| compound | system | functional | proportion of C 2p character in the vertically ionised molecular orbital [%] | proportion of Nb 4d character in the vertically ionised molecular orbital [%] | proportion of H 1s character in the vertically ionised molecular orbital [%] | proportion of F 2p character in the vertically ionised molecular orbital [%] | √⟨r²⟩ of the orbital emptied upon vertical ionization [Å] |
|---|---|---|---|---|---|---|---|
| gaseous Nb(iPr)F4 | name: tetrafluoro(isopropyl)niobium | ωB97M-V//ωB97X-D3(BJ) | 50 | 22 | 15 | 6 | 1.8 |